DFT results

1. PtSi deposition on the Si-terminated (011) face of PtSi (indexed with b < a < c) by thermal ALD with successive exposures to Pt(PF$_{3}$)$_{4}$ and SiH$_{2}$Cl$_{2}$, doses: 10 Pa for 2 s then 100 Pa for 10 s, with 5 s purges: a mean-field microkinetic model on r2SCAN+rVV10//rev-vdW-DF2 (worse than guessing on published processes) (remark: this model missed its lab check; growth from the precursor alone may be false; saturation is unsure, as dense layers rebuild the surface; unlimited, CVD-like growth from an endless supply of gas, off the film's composition, with solid Pt5P2 favoured) net GPC (Pt, 400 °C) 5.1 atoms/nm², net GPC (Si, 400 °C) 0.00 atoms/nm²